Computed values

## amorphous InGaZnO4 (cooled at 3 K/ps), O atom (bonded to 1 Ga and 2 Zn; to 1 In, 1 Ga and 2 Zn without the defect; 1.67 Å from the defect) at interstitial H (charge +1; as a hydroxyl; nearest metals Ga at 2.4 Å, In at 2.6 Å, Zn at 2.7 Å, Zn at 2.7 Å and Ga at 2.9 Å)
r2SCAN results
remark: not checked against measurements; a learned potential made the glass; without the cell's charged background, about 0.2 eV higher per unit of positive charge; with the core hole its sign may differ
initial-state oxygen 1s core-electron binding energy minus its mean value in the film without defects: -0.17 eV
initial-state contribution to the O 1s binding energy shift, referenced to the same atom with no defect present: -0.44 eV